Calculated properties

crystal  space group  system  functional  electronic density of states near the Fermi level (within about 0.4 eV) [states/eV per atom]
Sc₄InSnC₂ (scandium indium tin carbide)  No. 187  La_Sc (site 1 of 2), sublattice concentration 1/16  LDA  0.540